Formula & Symmetry & Theory & Remark & ΔH$_f$ [eV atom⁻¹] \\
\hline
La2Ru2Ga & C2/c & TM & - & -0.35 \\
In2Al2GaAs4Sb & Imm2 & r²SCAN & - & -0.43 \\
Rb3KSn2I12 & P1 & rSCAN & doubtful: it includes the strain energy of another functional's geometry & -1.16 \\
NiPtAl & No. 62 & r²SCAN & - & -0.77 \\
La3Y2 & R-3m & PET-OMAD-S (machine-learned potential) & - & 0.07 \\
AuCoS$_2$ & No. 194 & SevenNet-l3i5 (machine-learned potential) & - & -0.36 \\
Ni$_3$PtPd$_3$Al & No. 15 & GGA-PBEsol & - & -0.26 \\
BaPt$_4$B$_4$ & No. 87 & rev-vdW-DF2 & doubtful: it includes the strain energy of another functional's geometry & -0.38 \\
TiNi2Al5 & I4/mmm & PET-OMat-S (machine-learned potential) & - & -0.54 \\
TaV$_2$Ge$_6$ & No. 21 & r²SCAN & - & -0.14 \\
MoCo$_2$Pt & No. 119 & r²SCAN & - & -0.07 \\
Ag$_3$CuIn$_3$ & No. 194 & r²SCAN & - & 0.03 \\